DFT results

monoclinic Pd5B2(11-1) (C2/c) was studied in r²SCAN (remark: on (11−1), O next to B and Pd, H to Pd), where its energy of H2O's fragments side by side in r2SCAN equals -1.42 eV.

Within HSE06, tetragonal MgCdSn2P4 (I-4) is found to have a theoretical band gap of 1.69 eV.

orthorhombic MgTa2O6(211) (Pbcn) was studied in r²SCAN, where its ionization energy equals 6.94 eV.

CdBe2Te3 (Fdd2) was studied in G0W0 with spin-orbit coupling, where its theoretical band gap equals 2.85 eV.

Within r²SCAN, tetragonal NbCuSi2(102) (P4/nmm) is found to have a surface energy of 2.12 J/m².

Within r2SCAN, against HSE06's band edges, interstitial Ni in Sc2Se2S (C2/m) is found to have a defect's donor level, below the conduction-band bottom of 0.48 eV and a defect's deepest level, from the nearer band edge of 0.52 eV.

Experimentally, EuO (Fm-3m) has a formation enthalpy of -589.9 kJ/mol (cubic, 298 K). rock salt EuO was studied in r2SCAN+rVV10, where its formation energy equals -3.12 eV per atom.

Within HSE06 with spin-orbit coupling where it matters, over all directions, Y3Ga5O12 (Ia-3d) is found to have an electron effective mass of 0.35 electron masses.

Experiment gives WO2 (P21/c) a formation enthalpy of -589.5 kJ/mol, or -2.037 eV/atom (298.15 K). Within r²SCAN, rutile WO2 (P42/mnm) is found to have a formation energy of -2.01 eV per atom.

Within r²SCAN, a neutral Cu vacancy (V_Cu) in wurtzite-stannite Cu2MgSiS4 is found to have a change of the net moment by a vacancy of 0.00 μB.

Within r²SCAN, monoclinic Ca3PdCu(102) (P2_1/m) is found to have a surface energy of 0.66 J/m².

tetragonal SrPd2As2 (I4/mmm) was studied in r2SCAN+rVV10, where its volume equals 19.6 Å³ per atom.